Relaxed structures from a DFT study of interstitial Li at the P core of the 90° Shockley partial in GaP (F-43m)

They can include metastable forms and reference structures, such as a clean host or a free molecule. Learned potentials proposed many of the starting structures, and made any amorphous part.

The defect in the dipole's cell (Ga288LiP288, charge +1), relaxed in r2SCAN:
577
Lattice="18.8726 -18.9398 0.0166 21.1277 18.9398 -0.0294 0 0 15.4207" pbc="T T T"
Ga 17.304 -12.211 0.01
P 10.554 -9.853 0.019
P 17.275 -9.851 0.006
Ga 19.509 -9.067 0.004
P 19.544 -6.705 0.004
P 26.156 -6.719 0
Ga 28.372 -5.966 0.019
Ga 8.262 -5.875 0.014
Ga 21.773 -5.914 0.001
P 28.434 -3.596 0.015
P 8.174 -3.516 0.011
P 21.896 -3.549 -0.001
Ga 3.659 -2.77 0.011
Ga 17.497 -2.755 -0.002
P 17.834 -0.407 -0.001
Ga 1.108 0.377 0.017
Ga 7.594 0.391 0.046
P 34.063 2.717 0.002
P 20.335 2.76 -0.005
Ga 16.004 3.604 -0.002
Ga 22.573 3.563 -0.008
Ga 36.271 3.58 -0.014
P 16.072 5.948 0.004
P 22.68 5.923 -0.003
P 29.426 5.868 0.032
Ga 18.276 6.718 -0.003
Ga 24.918 6.706 0.001
Ga 31.667 6.696 -0.002
P 11.667 9.048 -0.012
P 18.293 9.073 0.002
P 24.952 9.072 -0.002
Ga 13.875 9.809 0.025
Ga 20.501 9.865 -0.007
Ga 27.187 9.867 0.008
P 20.46 12.229 -0.011
P 27.162 12.236 -0.008
Ga 16.046 12.944 -0.008
Ga 22.676 13.017 -0.014
P 22.562 15.384 -0.024
Ga 18.124 16.146 -0.023
P 3.325 -0.407 0.063
Ga 29.406 3.48 0.087
P 13.849 12.16 0.067
Ga 30.652 -2.897 0.223
Ga 13.39 0.585 0.23
P 31.255 -0.601 0.749
Ga 11.165 0.582 1.291
P 33.322 -0.602 1.638
P 11.772 -3.427 1.786
P 10.553 2.827 1.823
P 16.321 -16.176 1.948
P 18.427 -12.998 1.936
P 25.042 -12.981 1.912
Ga 13.903 -12.245 1.939
Ga 20.653 -12.217 1.936
P 13.907 -9.863 1.931
P 20.613 -9.861 1.929
P 27.217 -9.862 1.914
Ga 16.152 -9.064 1.936
Ga 22.829 -9.068 1.93
Ga 29.438 -9.144 1.927
P 29.428 -6.808 1.934
P 16.194 -6.694 1.938
P 22.856 -6.711 1.927
P 9.448 -6.628 1.937
Ga 18.442 -5.912 1.933
Ga 25.072 -5.939 1.925
Ga 11.709 -5.812 1.872
P 25.164 -3.576 1.921
P 4.823 -3.53 1.948
P 18.571 -3.548 1.937
Ga 33.743 -2.927 1.933
Ga 27.376 -2.824 1.936
Ga 14.125 -2.696 1.901
Ga 20.818 -2.748 1.923
P 27.703 -0.462 1.866
P 21.145 -0.395 1.905
Ga 23.406 0.406 1.856
P 4.076 2.762 1.926
P 17.042 2.759 1.925
P 23.696 2.76 1.909
Ga 32.819 3.445 1.934
Ga 25.972 3.526 1.917
Ga 6.251 3.612 1.889
Ga 19.255 3.555 1.925
Ga 12.716 3.667 1.896
P 32.786 5.845 1.918
P 19.358 5.917 1.925
P 26.051 5.899 1.923
P 12.762 5.995 1.923
Ga 8.371 6.739 1.871
Ga 14.978 6.713 1.931
Ga 21.576 6.715 1.925
P 14.982 9.057 1.948
P 21.61 9.08 1.923
P 28.331 9.069 1.937
Ga 17.184 9.84 1.93
Ga 23.835 9.873 1.923
P 17.144 12.197 1.93
P 23.807 12.241 1.918
Ga 19.341 12.996 1.919
Ga 26.038 13.043 1.923
P 19.228 15.363 1.907
Ga 21.423 16.162 1.903
P 21.093 18.539 1.903
Ga 18.559 -15.341 1.968
Ga 9.435 -9.022 1.95
Ga 31.623 -6.061 2.038
Ga 7.059 -2.686 1.977
P 14.637 -0.383 1.975
Ga 4.458 0.407 1.988
Ga 16.835 0.395 1.95
Ga 37.703 0.353 1.993
Ga 28.304 6.679 1.963
P 6.737 -0.33 2.098
P 30.482 2.657 2.066
P 31.581 -3.719 2.172
Ga 29.852 0.366 2.379
P 11.316 -0.35 3.519
Ga 26.596 0.385 3.745
Ga 34.256 0.388 3.716
Ga 26.117 -9.114 3.846
P 12.812 -6.63 3.832
P 28.325 -3.77 3.85
P 21.891 -3.556 3.849
Ga 24.115 -2.767 3.844
Ga 10.758 -2.642 3.767
P 24.391 -0.409 3.818
P 36.546 -0.444 3.813
Ga 1.072 0.406 3.845
P 34.037 2.738 3.835
P 13.743 2.763 3.812
P 20.348 2.76 3.849
P 7.283 2.886 3.837
Ga 15.95 3.542 3.847
Ga 22.587 3.558 3.841
Ga 9.481 3.654 3.767
P 22.693 5.924 3.846
P 9.466 5.993 3.793
Ga 11.671 6.74 3.848
Ga 24.931 6.716 3.848
P 24.972 9.091 3.847
P 20.453 12.215 3.846
P 27.217 12.292 3.846
Ga 22.665 13.009 3.842
P 22.548 15.373 3.833
Ga 18.113 16.138 3.835
P 19.655 -16.173 3.874
Ga 21.863 -15.37 3.872
P 15.065 -13.018 3.859
P 21.747 -13.017 3.862
Ga 17.301 -12.22 3.866
Ga 23.954 -12.227 3.854
P 10.555 -9.861 3.872
P 17.276 -9.86 3.859
P 23.908 -9.876 3.854
Ga 19.509 -9.073 3.858
Ga 12.789 -9.021 3.852
P 26.115 -6.773 3.853
P 19.547 -6.712 3.855
Ga 28.334 -6.092 3.861
Ga 15.079 -5.871 3.864
Ga 21.771 -5.916 3.853
Ga 8.335 -5.769 3.871
P 34.827 -3.631 3.878
P 15.179 -3.502 3.872
P 8.356 -3.357 3.873
Ga 3.633 -2.767 3.864
Ga 17.471 -2.738 3.862
P 3.294 -0.406 3.86
P 17.829 -0.392 3.911
Ga 13.528 0.385 3.885
Ga 20.083 0.403 3.863
P 27.07 2.716 3.87
Ga 36.276 3.565 3.851
P 16.043 5.903 3.857
P 29.421 5.862 3.917
Ga 18.254 6.691 3.852
Ga 31.669 6.685 3.855
P 11.661 9.076 3.855
P 18.281 9.051 3.854
Ga 13.881 9.796 3.883
Ga 20.49 9.851 3.851
Ga 27.213 9.903 3.857
P 13.861 12.134 3.924
Ga 16.04 12.949 3.865
Ga 29.391 3.474 3.984
Ga 30.439 -2.924 4.102
Ga 7.73 0.579 4.099
P 29.87 -0.615 4.646
Ga 9.95 0.574 5.164
P 27.796 -0.606 5.512
P 33.402 -0.469 5.695
Ga 37.727 0.402 5.715
P 10.521 2.821 5.678
Ga 12.724 3.572 5.746
Ga 8.373 6.73 5.736
P 21.11 18.539 5.732
P 16.3 -16.177 5.785
Ga 18.526 -15.372 5.794
P 18.419 -13.015 5.791
P 25.04 -12.982 5.794
Ga 13.939 -12.207 5.79
Ga 20.642 -12.227 5.79
P 20.605 -9.868 5.787
P 27.218 -9.864 5.774
P 13.923 -9.838 5.776
Ga 16.165 -9.055 5.784
Ga 22.82 -9.077 5.78
Ga 29.433 -9.124 5.801
Ga 9.434 -9.025 5.799
P 29.425 -6.785 5.809
P 16.206 -6.693 5.779
P 22.843 -6.722 5.782
P 9.446 -6.632 5.796
Ga 25.059 -5.964 5.781
Ga 18.451 -5.912 5.782
Ga 11.705 -5.815 5.778
P 4.798 -3.555 5.783
P 18.581 -3.553 5.778
P 25.13 -3.61 5.78
P 11.759 -3.426 5.776
Ga 27.337 -2.915 5.76
Ga 20.826 -2.753 5.778
Ga 33.721 -2.837 5.79
Ga 7.018 -2.698 5.781
Ga 14.082 -2.677 5.821
P 21.155 -0.401 5.784
Ga 4.291 0.397 5.82
Ga 16.682 0.402 5.831
Ga 23.383 0.417 5.765
P 4.067 2.766 5.783
P 17.022 2.755 5.78
P 23.679 2.769 5.777
Ga 19.248 3.544 5.773
Ga 32.907 3.549 5.806
Ga 6.248 3.611 5.786
Ga 25.94 3.553 5.773
P 12.75 5.928 5.761
P 19.354 5.909 5.778
P 26.04 5.919 5.783
P 32.836 5.914 5.779
Ga 14.96 6.688 5.787
Ga 21.575 6.704 5.774
Ga 28.29 6.704 5.819
P 14.975 9.038 5.807
P 21.607 9.069 5.775
P 28.325 9.084 5.792
Ga 17.181 9.822 5.782
Ga 23.832 9.86 5.774
P 17.149 12.176 5.781
P 23.799 12.226 5.768
Ga 19.341 12.996 5.773
Ga 26.026 13.026 5.767
P 19.23 15.362 5.762
Ga 21.424 16.172 5.759
Ga 31.63 -6.051 5.864
P 31.596 -3.708 5.949
P 6.477 -0.384 5.854
P 14.387 -0.326 5.94
P 30.677 2.705 5.926
Ga 31.266 0.409 6.234
P 9.792 -0.375 7.371
Ga 10.401 -2.667 7.615
P 24.544 -0.407 7.631
Ga 26.845 0.389 7.583
Ga 34.522 0.378 7.568
Ga 9.496 3.624 7.622
P 19.639 -16.176 7.717
Ga 21.848 -15.374 7.719
P 15.069 -13.008 7.718
P 21.749 -13.014 7.715
Ga 17.302 -12.213 7.719
Ga 23.947 -12.189 7.708
P 10.554 -9.853 7.729
P 17.275 -9.851 7.716
P 23.92 -9.84 7.709
Ga 19.507 -9.066 7.714
Ga 26.137 -9.075 7.701
Ga 12.797 -9.045 7.708
P 12.84 -6.67 7.686
P 19.544 -6.704 7.714
P 26.155 -6.72 7.71
Ga 28.371 -5.966 7.73
Ga 8.261 -5.874 7.724
Ga 15.099 -5.897 7.709
Ga 21.772 -5.914 7.711
P 34.824 -3.651 7.701
P 28.431 -3.597 7.725
P 8.172 -3.515 7.721
P 15.227 -3.539 7.704
P 21.896 -3.549 7.709
Ga 3.653 -2.756 7.722
Ga 17.497 -2.754 7.709
Ga 24.125 -2.755 7.702
P 17.835 -0.406 7.709
P 36.725 -0.426 7.658
Ga 1.048 0.399 7.724
Ga 20.064 0.404 7.693
P 27.107 2.736 7.675
P 34.072 2.718 7.712
P 7.334 2.774 7.691
P 20.335 2.76 7.705
P 13.812 2.884 7.7
Ga 16.004 3.604 7.709
Ga 22.573 3.563 7.702
Ga 36.294 3.572 7.694
P 16.071 5.947 7.715
P 22.68 5.923 7.707
P 29.426 5.869 7.742
P 9.461 5.966 7.658
Ga 11.673 6.707 7.687
Ga 18.276 6.717 7.708
Ga 24.918 6.706 7.712
Ga 31.668 6.696 7.708
P 11.665 9.046 7.698
P 18.293 9.071 7.712
P 24.951 9.073 7.708
Ga 13.873 9.806 7.735
Ga 20.502 9.861 7.704
Ga 27.187 9.867 7.719
P 20.462 12.223 7.7
P 27.161 12.236 7.703
Ga 16.042 12.937 7.703
Ga 22.675 13.017 7.697
P 22.562 15.38 7.687
Ga 18.114 16.142 7.688
P 3.291 -0.401 7.775
Ga 7.59 0.39 7.756
Ga 29.406 3.481 7.798
P 13.846 12.154 7.778
Ga 30.649 -2.899 7.934
Ga 13.389 0.584 7.94
P 31.247 -0.603 8.46
Ga 11.164 0.581 9.001
P 33.315 -0.604 9.344
P 11.771 -3.427 9.496
P 10.553 2.827 9.533
P 16.322 -16.169 9.636
Ga 18.54 -15.36 9.639
P 18.427 -13.006 9.641
P 25.041 -12.982 9.62
Ga 13.905 -12.244 9.644
Ga 20.648 -12.219 9.639
P 13.907 -9.862 9.642
P 20.612 -9.861 9.639
P 27.216 -9.863 9.624
Ga 16.152 -9.063 9.644
Ga 22.828 -9.068 9.639
Ga 29.437 -9.145 9.637
P 29.426 -6.809 9.644
P 16.194 -6.693 9.649
P 22.855 -6.711 9.638
P 9.448 -6.628 9.647
Ga 18.442 -5.911 9.643
Ga 25.072 -5.939 9.636
Ga 11.708 -5.812 9.582
P 25.164 -3.576 9.631
P 18.571 -3.548 9.647
Ga 33.74 -2.929 9.64
Ga 27.376 -2.824 9.647
Ga 14.125 -2.696 9.612
Ga 20.818 -2.748 9.634
P 27.701 -0.462 9.577
P 21.145 -0.395 9.615
Ga 23.406 0.407 9.566
Ga 37.751 0.414 9.585
P 4.073 2.763 9.626
P 17.042 2.759 9.636
P 23.695 2.76 9.62
Ga 32.823 3.444 9.637
Ga 25.972 3.526 9.628
Ga 6.245 3.611 9.596
Ga 19.254 3.555 9.636
Ga 12.716 3.667 9.606
P 32.787 5.844 9.627
P 19.358 5.916 9.636
P 26.05 5.899 9.633
P 12.762 5.994 9.633
Ga 8.369 6.738 9.581
Ga 14.977 6.712 9.642
Ga 21.576 6.714 9.636
P 21.61 9.079 9.635
P 28.331 9.069 9.647
Ga 17.183 9.838 9.64
Ga 23.834 9.874 9.635
P 17.143 12.194 9.64
P 23.807 12.241 9.629
Ga 19.341 12.992 9.627
Ga 26.037 13.045 9.632
P 19.23 15.353 9.61
Ga 21.421 16.165 9.611
P 21.097 18.529 9.614
Ga 9.435 -9.022 9.66
Ga 31.621 -6.062 9.748
P 4.821 -3.529 9.656
Ga 7.056 -2.684 9.687
P 14.637 -0.383 9.685
Ga 4.446 0.406 9.684
Ga 16.834 0.395 9.661
Ga 28.304 6.679 9.673
P 14.981 9.055 9.658
P 6.729 -0.329 9.807
P 30.483 2.657 9.775
P 31.579 -3.721 9.882
Ga 29.85 0.367 10.09
P 11.317 -0.35 11.229
P 36.549 -0.443 11.415
Ga 34.256 0.388 11.412
P 12.812 -6.63 11.542
Ga 10.758 -2.642 11.477
P 24.391 -0.409 11.529
Ga 1.07 0.406 11.544
Ga 26.596 0.385 11.457
P 34.037 2.738 11.545
P 13.743 2.763 11.522
P 7.283 2.886 11.543
Ga 36.273 3.567 11.498
Ga 9.481 3.655 11.476
P 9.466 5.993 11.503
P 22.547 15.374 11.542
Ga 18.113 16.14 11.525
P 19.656 -16.172 11.558
Ga 21.864 -15.369 11.568
P 15.065 -13.016 11.569
P 21.747 -13.017 11.567
Ga 17.3 -12.219 11.562
Ga 23.954 -12.226 11.562
P 10.555 -9.861 11.582
P 17.276 -9.859 11.567
P 23.908 -9.876 11.564
Ga 19.509 -9.073 11.566
Ga 26.117 -9.114 11.556
Ga 12.789 -9.021 11.562
P 26.115 -6.773 11.563
P 19.547 -6.712 11.566
Ga 28.334 -6.092 11.571
Ga 15.079 -5.87 11.574
Ga 21.771 -5.916 11.563
Ga 8.335 -5.769 11.581
P 28.325 -3.77 11.561
P 21.891 -3.555 11.559
P 34.827 -3.63 11.585
P 15.179 -3.502 11.582
P 8.356 -3.357 11.582
Ga 3.632 -2.766 11.572
Ga 24.115 -2.767 11.555
Ga 17.471 -2.738 11.573
P 3.292 -0.406 11.569
P 17.829 -0.391 11.622
Ga 13.528 0.385 11.595
Ga 20.083 0.403 11.574
P 27.07 2.716 11.58
P 20.348 2.76 11.559
Ga 15.95 3.542 11.558
Ga 22.587 3.558 11.552
P 16.043 5.904 11.568
P 22.693 5.924 11.557
P 29.421 5.862 11.627
Ga 11.671 6.74 11.558
Ga 18.254 6.691 11.563
Ga 24.931 6.716 11.559
Ga 31.669 6.685 11.563
P 11.661 9.076 11.565
P 18.281 9.051 11.564
P 24.972 9.091 11.558
Ga 13.881 9.796 11.593
Ga 20.49 9.851 11.562
Ga 27.213 9.904 11.566
P 13.861 12.134 11.634
P 20.452 12.215 11.556
P 27.217 12.292 11.554
Ga 16.04 12.95 11.573
Ga 22.665 13.01 11.553
Ga 29.391 3.474 11.692
Ga 30.439 -2.924 11.812
Ga 7.731 0.579 11.803
P 29.873 -0.615 12.356
Ga 9.95 0.574 12.872
P 27.798 -0.605 13.223
Ga 37.67 0.346 13.307
P 33.414 -0.466 13.401
P 10.521 2.821 13.388
Ga 8.375 6.731 13.446
P 21.1 18.553 13.443
P 16.296 -16.179 13.47
Ga 18.547 -15.346 13.46
P 18.418 -13.002 13.497
P 25.04 -12.981 13.503
Ga 13.937 -12.207 13.496
Ga 20.647 -12.224 13.494
P 20.606 -9.867 13.497
P 27.219 -9.863 13.484
P 13.923 -9.838 13.487
Ga 16.165 -9.055 13.493
Ga 22.822 -9.076 13.489
Ga 29.434 -9.123 13.511
Ga 9.435 -9.026 13.508
P 29.427 -6.784 13.52
P 16.206 -6.693 13.489
P 22.844 -6.722 13.493
P 9.447 -6.632 13.506
Ga 25.06 -5.964 13.491
Ga 18.451 -5.912 13.492
Ga 11.705 -5.815 13.489
P 4.8 -3.557 13.49
P 18.581 -3.553 13.489
P 25.13 -3.61 13.491
P 11.759 -3.426 13.487
Ga 27.338 -2.914 13.471
Ga 20.826 -2.753 13.489
Ga 33.724 -2.835 13.497
Ga 7.021 -2.7 13.491
Ga 14.083 -2.677 13.531
P 21.155 -0.401 13.495
Ga 4.302 0.398 13.516
Ga 16.682 0.403 13.542
Ga 23.383 0.417 13.475
P 4.071 2.765 13.482
P 17.022 2.756 13.491
P 23.679 2.769 13.488
Ga 19.248 3.545 13.484
Ga 6.255 3.613 13.493
Ga 12.724 3.573 13.457
Ga 25.94 3.553 13.483
Ga 32.904 3.552 13.511
P 12.751 5.929 13.471
P 19.354 5.91 13.489
P 26.04 5.919 13.494
P 32.835 5.915 13.489
Ga 14.96 6.689 13.498
Ga 21.575 6.705 13.485
Ga 28.29 6.704 13.528
P 14.976 9.04 13.517
P 21.607 9.07 13.486
P 28.326 9.084 13.502
Ga 17.182 9.824 13.492
Ga 23.833 9.86 13.485
P 17.15 12.18 13.491
P 23.799 12.227 13.478
Ga 19.341 13.001 13.481
Ga 26.028 13.024 13.476
P 19.228 15.372 13.465
Ga 21.424 16.173 13.468
Ga 31.631 -6.049 13.574
P 6.484 -0.385 13.563
P 30.678 2.704 13.635
P 31.599 -3.705 13.659
P 14.387 -0.326 13.65
Ga 31.274 0.409 13.942
P 9.794 -0.375 15.08
Ga 10.402 -2.667 15.325
P 24.544 -0.407 15.341
Ga 26.846 0.389 15.293
Ga 34.523 0.38 15.28
Ga 9.497 3.625 15.332
Li 17.497 -17.288 15.39
P 19.667 -16.155 15.427
Ga 21.901 -15.36 15.429
P 15.071 -13.005 15.429
P 21.75 -13.008 15.426
Ga 23.953 -12.186 15.419
P 23.92 -9.838 15.419
Ga 26.138 -9.074 15.411
Ga 12.797 -9.045 15.418
P 12.84 -6.671 15.396
Ga 15.099 -5.898 15.419
P 34.83 -3.64 15.411
P 15.227 -3.539 15.414
Ga 24.125 -2.755 15.413
P 36.742 -0.404 15.367
Ga 20.064 0.404 15.403
P 27.107 2.736 15.385
P 7.334 2.775 15.402
P 13.812 2.884 15.411
P 9.463 5.967 15.368
Ga 11.674 6.708 15.397
